A neutral interstitial helium atom in Ca3Au9Sn2 (C2/m, monoclinic) (28-atom cell) was studied in PBEsol, where its mean density of states in a window of roughly ±0.4 eV centred on EF equals 0.359 states/eV per atom.

A neutral Co-on-Ge antisite (site 3 of 3) in Co8Ge5Si3 (R3) (32-atom cell) was studied in PBEsol, where its mean density of states in a window of roughly ±0.4 eV centred on EF equals 0.687 states/eV per atom, its degree of spin polarisation around EF equals -24.34 %, its cell spin magnetic moment equals 4.799 Bohr magnetons and its largest single-site spin moment (m_max) equals 1.754 Bohr magnetons.

Within MACE-MPA-0+D3(BJ) (machine-learned potential), Cd4ZnHg3Se4Te4 (Cm, monoclinic) is found to have a bulk modulus B0 of 41 GPa.

Within PBEsol, RuCo5Ni (R3m, rhombohedral) is found to have a computed energy gap of 0.0 eV.